SCAN gives a 2D form of BiSb₃O₂S₄ (remark: doubtful: it includes the strain energy of another functional's geometry) a heat of formation of -0.57 eV/atom. DFT (LDA) gives CdZnTe₂(112̄0) (P3m1) (4.4-Å-thick slab) an ionisation energy of 5.84 eV.